DFT results

4H-SiC, vacancy–oxygen complex (V_Si–O_C), 4H polytype, charge +1, spin 3/2, on the hexagonal site of C and the quasi-cubic site of Si, about Cs symmetry; HSE06 (remark: such values missed their lab check; a state with opposed spins is lower; not HSE06's ground state; not corrected for spin contamination; values under 150 MHz may be the supercell's); spin-spin dipolar zero-field splitting parameter D 1376 MHz; absolute value of the rhombic ZFS parameter E (spin-spin part) 3 MHz